DFT results

Formula; Space group; Functional; Remark; Alloy formation enthalpy from the P-31m parent compounds BaSrAl4O8 and BaSrGa4O8 [meV atom⁻¹]
BaSrAl2Ga2O8; P-3; r²SCAN; doubtful: the cell and its end members may not have kept one structure; 0.502
BaSrAlGa3O8; P3; PBEsol+D3; doubtful: it includes the strain energy of another functional's geometry; 1.236